First-principles data

amorphous InGaZnO4 of low density (5.24 g/cm³), Zn atom (bonded to 4 O; 3.65 Å from the defect) at interstitial H (charge -1; as a hydroxyl; nearest metals Ga at 2.5 Å, In at 2.6 Å, Zn at 2.8 Å, In at 3.0 Å and In at 3.1 Å)
functional: HSE06 on r²SCAN geometries
remark: such values missed their lab check; a learned potential made the glass; metals trap two of the electrons, and in HSE06 such forms are almost never as stable as charge +1
C_Q(⁶⁷Zn): -18.4 MHz